DFT results

Compound  Symmetry  Theory  Remark  Heat of formation [eV atom⁻¹]  experiment
GeSiN2O  Cc  optB86b-vdW  -  -1.17  -
TiNbGe2  Cmmm  LDA  doubtful: it includes the strain energy of another functional's geometry  -0.42  -
Fe₂CoNiB₄  Pm, #6  GGA-PBE  doubtful: it includes the strain energy of another functional's geometry  -0.33  -
BiSi₂NbO₈  I4̄m2, #119  MACE-MPA-0+D3(BJ) (machine-learned potential)  -  -2.49  -
Ti₃Nb₂N₅  Immm, #71  GGA-PBEsol  -  -1.67  -
La₃Au₄Sn₄  Immm, #71  GGA-PBEsol  -  -0.78  -
TiCuAl  P3m1, #156  r2SCAN+rVV10  -  -0.05  -
cubic TiC  -  GGA-PBE  doubtful: it includes the strain energy of another functional's geometry  -0.88  formation enthalpy -179.6 kJ/mol (B1, 298 K)